Simulation summary

ZrC (space group Fm-3m), dissolved Zn, rich limits set by the pure elements or spontaneous vacancies, ignoring other compounds by optB86b-vdW on r2SCAN geometries (remark: the same calculation in r2SCAN missed its lab check) => equilibrium activation energy of diffusion by C vacancies, from its most stable site (Zr-rich) 3.18 eV, equilibrium activation energy of diffusion by C vacancies, from its most stable site (C-rich) 4.37 eV